Calculations on a (11-20)-oriented surface of Ga5 Sr1 [P6/mmm, no. 191] (11.4 Å thick layer) with GGA-PBEsol (remark: doubtful) yield a DOS within ~0.2 eV of EF of 0.488 states/eV per atom.
Calculations on In_Ge (next to 6 Cu and 3 Sc) in Cu1 Ge1 Sc1 [P-62m, no. 189] (dopant: In, 16.7%) with r²SCAN yield a unit cell dimension a of 6.539 Å, a c lattice constant of 4.019 Å, an average distance from the dopant site to its 9 nearest neighbors of 2.748 Å and a ΔV_atom/V_atom of 2.702 %.